{"formula": "MgRu3Sb3", "sg": "Pm", "xc": "r2SCAN+rVV10", "atomic volume [Å³/atom]": 17.9}
{"formula": "Fe2Ge", "sg": "Pbcm", "xc": "r2SCAN", "crystallographic density D_x [g/cm³]": 8.04, "energy above the convex hull of competing phases [meV per atom]": 110, "cohesive energy (E_coh) [eV/atom]": 4.36, "electronic DOS g(E_F) [per eV per atom]": 0.64}
{"formula": "Cs3RbPb2Sn2", "sg": "Ibca", "xc": "HSE06", "theoretical energy band gap [eV]": 0.93}
{"formula": "Ti8OsCu2Te", "sg": "C2/m", "case": "element: Cu", "xc": "r2SCAN+rVV10, harmonic", "single-axis r.m.s. atomic displacement √⟨u²⟩ of Cu at T = 298 K (r2SCAN meta-GGA) [Å]": 0.108}
{"formula": "Al5O3N3", "sg": "Pmm2", "xc": "r2SCAN", "formation enthalpy [eV/atom]": -2.28}
{"formula": "Gd2Mo3O12", "sg": "Pba2", "case": "(0 0 1)-oriented surface", "xc": "r2SCAN", "γ_surf [J/m^2]": 0.57}
{"formula": "Li2Fe3ScTe6", "sg": "P-31m", "xc": "r2SCAN", "maximum magnetic moment on an individual atom [μB]": 3.45, "magnetisation μ_0M [T]": 0.00, "absolute spin polarisation at the Fermi level [%]": 2}
{"formula": "Mg5I2O12", "sg": "R-3", "xc": "HSE06", "theoretical energy band gap [eV]": 4.03}